Calculated properties

MgCdZn₂O₄ (P4̄2m)
functional: PBEsol
remark: doubtful
low-frequency dielectric constant: 9.7

Rb₂Cs₂ThO₄ (C2/m)
functional: r²SCAN
low-frequency dielectric constant: 11.3